DFT results

Crystal; Space group; Case; Functional; Remark; Surface formation energy [J/m2]
Cd2 Hg1 Te3; Pmn2_1; (1 0 0) face, film 9.2 angstroms in thickness; HSE06; -; 0.2
Ag1 Cu2 Ru1; P3m1; (11-20) face, film 4.0 angstroms in thickness; PBEsol; -; 1.8
GaAl2P2Sb; I-4m2; (100) surface, 4.0 Å film; LDA; doubtful: it includes the strain energy of another functional's geometry; 0.7
Ag1 Mn1 Se2; P-3m1; (10-10) face, film 6.5 angstroms in thickness; SevenNet-0 (machine-learned potential); -; 0.2